Simulation summary

Formula; Space group; Theory; Lowest optical phonon at the zone centre (negative if imaginary) [cm⁻¹]
V2NbIr3; P4/mmm; r2SCAN; 72.37